Task: estimate the HISS result for the (001) surface plane of triclinic Mg₂CuAs₂O₈ in P-1 (12.4 Å film).
Answer: magnetic moment per atom 0.08 Bohr magnetons per atom

Task: estimate the PET-OMat-S (machine-learned potential) result for a neutral cobalt antisite on the aluminum site (9-fold site) in tetragonal CoAl₅ intermetallic in I4/mcm (24-atom cell, Co-rich).
Answer: formation enthalpy 0.09 eV